First-principles data

cadmium tin arsenide CdSnAs2 (P-4m2) by PBE => total energy with respect to the I-42d structure 23.30 meV per atom
ZnGeAs2 (P-4m2) by PET-OMAD-S (machine-learned potential) => total energy with respect to the I-42d structure 17.71 meV per atom